First-principles data

Compound  Symmetry  Method  Result  experimental value
SrO  P63/mmc  r²SCAN  mean electron mass 0.62 electron masses  SrO (Fm-3m): electron mass = 0.77 m_e (polaron, Hall mobility)
monoclinic Sc$_3$Ga$_4$Al$_2$  C2/m  r²SCAN  electrons per atom (filled shells, Sc 3d) 2.0; band centre from the Fermi level (filled shells, Sc 3d) -1.89 eV; electrons per atom (filled shells, Ga 4s) 1.0; band centre from the Fermi level (filled shells, Ga 4s) -7.37 eV; electrons per atom (filled shells, Ga 4p) 2.4; band centre from the Fermi level (filled shells, Ga 4p) -3.40 eV  -
C13H10ClNO  P-1  r²SCAN+rVV10  energy of formation -0.11 eV per atom  -
tetragonal cesium tetratellurite  I$\bar{4}$2d  r²SCAN  electrons per atom (filled shells, O 2p) 5.0; band centre from the valence band top (filled shells, O 2p) -2.60 eV  -